First-principles data

Q: What does DFT-PBEsol give for the (010) facet of InGa2P3 (space group #44) (film thickness 11.8 Å) (remark: doubtful: the k-points may have missed a band edge, or a crossing of bands)?
A: The electron affinity is 4.44 eV.

Task: estimate the PET-OMat-S (machine-learned potential) result for a neutral S vacancy (site 2 of 2) in Zn6S2Se3Te (space group Pm) (24-atom cell, from the pure elements).
Answer: ΔEf 3.45 eV